First-principles data

2H-WSe<sub>2</sub>, O-P pair (O<sub>Se</sub>–P<sub>Se</sub>), 2H polytype, at the measured lattice, charge 0, C1 symmetry, local vibrational mode: the 5th highest of 7, mainly a stretch of W-P by r2SCAN => ω<sub>harm</sub> 352 cm-1
Mg_4 on clean GaN(10-10), most favorable adsorption geometry found, cluster unreacted with the surface by r²SCAN+rVV10 (remark: this method missed its lab check) => formation energy per metal atom (reference: bulk metal) -0.08 eV, binding energy per atom relative to free atoms (positive = bound) 1.90 eV, reaction energy for dissociation into adsorbed fragments of 2 and 2 atoms 0.17 eV
unsupported (201) nanosheet comprising 8 cationic layers of antipolar Pbca-Hf<sub>0.5</sub>Zr<sub>0.5</sub>O<sub>2</sub>, indexed using lattice parameters 10.0, 5.2 and 5.1 Å, alternating planes of hafnium and zirconium, uptake of 6 H<sub>2</sub>O per 75 Å² cell on each face by r²SCAN+rVV10 (remark: not checked against measurements; some molecules are loosely bound and turn easily; sensitive to the arrangement of H) => deviation of the cation interplanar spacing d_1,2 from its bulk value (planes indexed from the higher-vacuum-level surface) -6.0 %, deviation of the cation interplanar spacing d_2,3 from its bulk value (planes indexed from the higher-vacuum-level surface) 2.7 %, deviation of the cation interplanar spacing d_3,4 from its bulk value (planes indexed from the higher-vacuum-level surface) -0.6 %, deviation of the cation interplanar spacing d_4,5 from its bulk value (planes indexed from the higher-vacuum-level surface) 0.7 %, deviation of the cation interplanar spacing d_5,6 from its bulk value (planes indexed from the higher-vacuum-level surface) -0.7 %, deviation of the cation interplanar spacing d_6,7 from its bulk value (planes indexed from the higher-vacuum-level surface) 2.5 %
low-density a-InGaZnO<sub>4</sub> (ρ = 5.53 g/cm³), O atom (of a hydroxyl; neighbours Ga at 2.03 Å (which has 5 O), In at 2.08 Å (4 O); H at 0.981 Å; 0.98 Å from the defect) at interstitial H (charge +1; as a hydroxyl; nearest metals Ga at 2.4 Å, In at 2.7 Å, Ga at 2.8 Å, Zn at 2.9 Å and In at 3.5 Å) by r²SCAN with a full core hole (remark: such values missed their lab check; a learned potential made the glass) => shift in the O K-edge absorption threshold with respect to the same atom without the defect 1.76 eV, shift in the center of gravity of the O K-edge absorption relative to the same atom without the defect 0.98 eV
cubic diamond (C), nitrogen–vacancy centre (N<sub>C</sub>–Va<sub>C</sub>), M<sub>tot</sub> = 2 μ_B at q = -1, M<sub>tot</sub> = 1 μ_B at q = -2 by r2SCAN (remark: such barriers missed their lab check, and real ones can be far lower) => classical activation energy for electron capture at charge -1, from the CC diagram 0.01 eV
monoclinic HfO<sub>2</sub>, N-Li pair (N<sub>O</sub>–Li<sub>i</sub>), charge -1, spin 1/2, on the O site with 4 Hf at a mean 2.20 Å, about C1 symmetry, nucleus: Hf with 7 O at 2.05 to 2.24 Å, 3.41 Å from the atom with the most spin by HSE06 (remark: hardly checked against measurements for such a metal; this charge is never the stable one; the orbital term is left out, and may be large; the isotropic part lacks core polarization) => smallest-magnitude principal value of the ¹⁷⁷Hf hyperfine tensor 21.6 MHz, intermediate-magnitude principal value of the ¹⁷⁷Hf hyperfine tensor 24.4 MHz, hafnium-177 hyperfine interaction tensor eigenvalue farthest from zero 24.7 MHz
Ge vacancy near the interface of HfO<sub>2</sub>/SiO<sub>2</sub> on Si<sub>0.75</sub>Ge<sub>0.25</sub>(001) strained in-plane to Si, 7.3 Å from interface 4 toward the Si<sub>0.75</sub>Ge<sub>0.25</sub> bulk, bottom (001) Si<sub>0.75</sub>Ge<sub>0.25</sub>/SiO<sub>2</sub> boundary, bonds to 1 Ge + 3 Si by HSE06 (remark: one site in one model; the defect moves or rebonds away from this site; this method missed its lab check) => 73Ge isotropic hyperfine interaction at the main spin-bearing atom, charge state -1 -119.9 MHz
breaking of the B–O bond in the [BF<sub>3</sub>-OSiH<sub>3</sub>]⁻ cluster model of borosilicate glass by aqueous OH⁻, reactants plus 3 explicit H2O, etchant conc. 1 M, direct non-adduct route by DLPNO-CCSD(T)/CBS//B3LYP-D4 plus ωB97M-V/SMD solvation (remark: this method missed its lab check; continuum solvation is poor at so high a charge) => free energy of the pre-reaction complex with respect to the isolated reactants at 25 °C 33.7 kJ mol⁻¹, ΔG<sub>TS</sub> (relative to separated reactants, B-O formation, B-O cleavage, H transfer, T = 25 °C) 194.4 kJ mol⁻¹, free energy of the product complex with respect to the isolated reactants at 25 °C 4.2 kJ mol⁻¹
zinc-blende ZnSe, vacant Se site, M<sub>tot</sub> = 0 μ_B at q = +2, M<sub>tot</sub> = 1 μ_B at q = +1 by r2SCAN (remark: one charge is never the lowest (negative U); from an extrapolated curve; such values missed their lab check) => Franck–Condon shift d<sub>FC</sub> in charge state +1, from the geometry of charge state +2 0.77 eV
Al7BN8 [Cm], Ru on Al's site, an ordered alloy, on the 4b site with 4 N neighbours at a mean 1.90 Å by HSE06 (remark: less sure for a partly filled d or f shell; the host's gap may be too narrow) => acceptor ionization energy (-1/0) 3.12 eV, (-1/0) CTL below the CBM 1.93 eV, (-2/-1) CTL above the VBM 4.02 eV, (-2/-1) CTL below the CBM 1.02 eV, (-3/-2) CTL above the VBM 4.29 eV, (-3/-2) CTL below the CBM 0.76 eV
bond-switching model of amorphous SiO<sub>2</sub> at normal density, reaction Si-O + HCl → Si-Cl + H-O of one molecule with one Si-O bond, for one representative 1.62 Å Si–O bond, attacked Si coordinated by 4 O, leaving O by 2 Si, Si–O–Si angle 127° by PBE0-D3(BJ) on r²SCAN+rVV10 geometries (remark: not checked against measurements; the glass is a bond-switching model) => ΔE(free molecule + empty glass → pre-reaction complex) -0.30 eV
CH<sub>2</sub>_ad on the ruthenium (0001) facet already bearing Cp ligands at a surface density of 1.9 nm⁻², slab area 1.59 × 10⁻¹⁴ cm² per cell by rev-vdW-DF2 (remark: this method missed its lab check on clean surfaces; the clean surface's cell may differ in width) => adsorption energy difference from the bare surface (positive if weaker) 0.10 eV
the reaction CH3CCCCH2* → CH3CC* + CH2C* on Al/Rh-terminated RhAl(110) precovered with 4.9 AlCl per nm², 1.01 nm² cell by harmonic transition-state theory on optB88-vdW//rev-vdW-DF2 (remark: the same calculation in rev-vdW-DF2 missed its lab check on clean surfaces' barriers; an adsorbed state may be short-lived) => log10 k<sub>fwd</sub> (s⁻¹) at 200 °C 2.6, log10 k<sub>fwd</sub> (s⁻¹) at 300 °C 4.7, log10 k<sub>fwd</sub> (s⁻¹) at 400 °C 6.2
pristine rutile TiO<sub>2</sub>(110), surface Ti atom (bonded to 5 O, and to N of the adsorbate; 1.2 Å below the adsorbate-free surface's top heavy atom; one of 2 alike) beside reacted Hf(NMe2)4 (split into C6H18HfN3 (on O and Ti) and C2H6N (on Ti)), surface coverage 0.87 nm⁻² by HSE06 ΔSCF on r²SCAN+rVV10 geometries (remark: its lab check passed, but had no case like this; other products may be lower; less sure, as electrons probably drifted into a level that the hole pulls down; less sure for a transition metal in a compound) => Ti 2p3/2 binding energy shift relative to the substrate peak 0.08 eV
one Ge interstitial in organosilicate glass (SiCOH) with one CH3 per Si, Fermi level in the centre of the gap by r2SCAN (remark: not checked against measurements; the glass is a bond-switching model; no lower charge was tried) => thermodynamically stable charge state 0.00 e
amorphous In-Ga-Zn-O (In:Ga:Zn = 1:1:2), O atom (neighbours Ga at 1.93 Å (which has 3 O), Zn at 1.96 Å (4 O), In at 2.13 Å (5 O), Zn at 2.25 Å (5 O); 3.06 Å from the defect) at an O vacancy (charge 0; the missing O was bonded to 2 Ga and 1 Zn; nearest metals Ga at 1.5 Å, Ga at 1.7 Å, Zn at 2.0 Å, Zn at 3.5 Å and Ga at 3.6 Å) by r2SCAN (remark: not checked against measurements; a learned potential made the glass; with the core hole its sign may differ) => O 1s binding energy shift without final-state effects, relative to the O average in the defect-free film 0.05 eV, O 1s binding energy shift in the initial-state approximation, relative to the same atom without the defect -0.18 eV
am-Al<sub>2</sub>O<sub>3</sub> with a surface F concentration of 7.2 at./nm², surface Al atom (bonded to F and 3 O; 1.6 Å below the adsorbate-free surface's top heavy atom) beside intact adsorbed H2O2, surface coverage 0.90 nm⁻² by r²SCAN on r²SCAN+rVV10 geometries (remark: one small patch, and a learned potential made the glass; the surface is metastable, as it has a lower form; a bond of the surface opens) => Bader charge on Al in the ground state 2.50 e, final-state Bader charge of Al, including the core-hole charge 2.96 e
Pca2₁ ZrO<sub>2</sub> with 12.5% Eu on cation sites, compensated by vacancies on 3.12% of O sites, fully relaxed Zr<sub>28</sub>Eu<sub>4</sub>O<sub>62</sub> supercell, one special quasi-random structure by HSE06 (remark: not checked against measurements; a more distorted form of the stress-free polar phase is lower; 4f levels left out) => calculated VBM–CBM gap (counting any defect levels) 5.1 eV
interstitial H in amorphous In-Ga-Sn-O with an In:Ga:Sn atomic ratio of 4:1:1, sample average by HISS + transition-state theory with r²SCAN prefactors (remark: a learned potential made the glass; the activation energy is too high, to judge by measurements on In-Ga-Zn oxides) => trap-limited defect diffusivity at 100 °C as log10(D in cm²/s), E<sub>F</sub> at the CBM, trapping in charge state -1 -20.7, trap-limited defect diffusivity at 200 °C as log10(D in cm²/s), E<sub>F</sub> at the CBM, trapping in charge state -1 -16.6, trap-limited defect diffusivity at 300 °C as log10(D in cm²/s), E<sub>F</sub> at the CBM, trapping in charge state -1 -14.0, trap-limited defect diffusivity at 400 °C as log10(D in cm²/s), E<sub>F</sub> at the CBM, trapping in charge state -1 -12.1
extra O atom at an interstitial site near the amorphous HfO<sub>2</sub>/amorphous In<sub>2</sub>O<sub>3</sub> interface, at a depth of 6.8 Å in amorphous In<sub>2</sub>O<sub>3</sub> from interface 1, bonded to 1 In + 2 O for q = +2 and to 4 In for q = -2 by TASK (remark: one site in one model; shallow levels aren't counted; includes a wider rearrangement of the stack; the defect moves or rebonds away from this site; its depth differs with its charge) => stable defect charge at E<sub>F</sub> − E<sub>V</sub> = 0, with E<sub>V</sub> that of a-In<sub>2</sub>O<sub>3</sub> 2 e, stable charge q with the Fermi energy at the amorphous In<sub>2</sub>O<sub>3</sub> conduction-band edge -2 e
Si dangling bond back-bonded to three N atoms near the interface of Si<sub>3</sub>N<sub>4</sub> on the polar faces of Al<sub>0.25</sub>Ga<sub>0.75</sub>N, 1.0 Å into the amorphous Si3N4 from interface 2, the N face, (000-1), of Al0.25Ga0.75N against Si3N4, total charge 0, reaction: Si-H + H2O → Si-OH + H2 by r²SCAN+rVV10 (remark: one path at one site in one model; not checked against measurements) => initial state (IS) energy with the noninteracting neutral passivated defect and H<sub>2</sub>O gas molecule as the reference -0.39 eV, energy of the transition state with respect to a lone neutral passivated site and a free H<sub>2</sub>O molecule 1.33 eV, energy of the reaction end point, taking the isolated charge-neutral passivated site plus H<sub>2</sub>O(g) as zero -0.11 eV
amorphous In-Ga-Zn-O (In:Ga:Zn = 1:3:2), Zn atom (with a share of the trapped electrons; neighbours O at 1.99, 2.03 and 2.18 Å; nearest metal In at 2.72 Å; 1.41 Å from the defect) at an O vacancy (charge 0; the missing O was bonded to 2 In and 2 Zn; nearest metals Zn at 1.4 Å, In at 1.8 Å, Zn at 2.3 Å, In at 3.1 Å and Zn at 3.2 Å) by LAK on r²SCAN geometries (remark: such values missed their lab check; a learned potential made the glass; the sign means little, as η is near 1) => QCC C_Q for Zn-67 -15.5 MHz, quadrupole asymmetry parameter η 0.95
reaction MoO2(acac)2* → MoO2(CH3C(O)CC(CH3)O)(acac)* + H* on Mo(110) precovered with 9.1 NH per nm², 1.75 nm² cell, acac: acetylacetonate by harmonic transition-state theory on rev-vdW-DF2 (remark: this method missed its lab check on clean surfaces' barriers; the layer has a lower arrangement that the search missed; the layer rearranges into a higher form than its reference, and a lower one may exist; any barrier to entering the layer is left out; may be too fast, as any rise to the separated fragments isn't counted) => common logarithm of the reaction probability per surface collision from the gas phase at 300 °C, layer blocking not included 0.0
Ta substitution for Ti at the (131) TB of C54 TiSi<sub>2</sub>, area per solute 0.73 nm², axis convention a < b < c by PBEsol (remark: not checked against measurements) => solute segregation energy to the energetically preferred site from a substitutional site in bulk TiSi<sub>2</sub> (negative if bound) 0.07 eV